Calculated properties

When CH3CH2OH(ads) → CH3CHOH(ads) + H(ads) on MeCp-covered Rh(111) (1.9 MeCp/nm²) (lateral cell area: 1.57 nm²) is calculated with harmonic transition-state theory on optB88-vdW//rev-vdW-DF2 (remark: the same calculation in rev-vdW-DF2 missed its lab check on clean surfaces' barriers; any barrier to entering the layer is left out), the log10 of the reaction probability per collision from the gas (300 °C, if the layer doesn't block it) is -2.5.

We ran harmonic transition-state theory on optB88-vdW//rev-vdW-DF2 on CH3CH(CH3)OH* decomposition to CH3CH(CH3)O* and H* on the (0001) face of ruthenium carrying 2.5 acetylacetonate groups per square nanometer (1.59 nm² cell, acac: acetylacetonate) (remark: the same calculation in rev-vdW-DF2 missed its lab check on clean surfaces' barriers; the barrier may be too high, as the path starts above the reactants' lowest state; any barrier to entering the layer is left out; may be too fast, as any rise to the separated fragments isn't counted) and found that its log10 of the reaction probability per collision from the gas (300 °C, if the layer doesn't block it) is -1.2.

We ran harmonic transition-state theory on RPBE//rev-vdW-DF2 on the reaction TiCpCl3* → TiCl3* + (Cp)* on Si-terminated C54-TiSi2(111) precovered with 3.3 (Cp) per nm² (lateral cell area: 1.82 nm²) (remark: only an estimate, as no saddle converged; may be too fast, as any rise to the separated fragments isn't counted) and found that its log10 of the reaction probability per collision from the gas (300 °C, if the layer doesn't block it) is -35.0.

When CH3OH* decomposition to CH2OH* and H* on the (110) face of molybdenum carrying 2.3 acetylacetonate groups per square nanometer (1.75 nm² cell, acac: acetylacetonate) is calculated with harmonic transition-state theory on RPBE//rev-vdW-DF2 (remark: the layer has a lower arrangement that the search missed; the barrier may be too high, as the path starts above the reactants' lowest state; any barrier to entering the layer is left out), the log10 of the reaction probability per collision from the gas (300 °C, if the layer doesn't block it) is -14.7.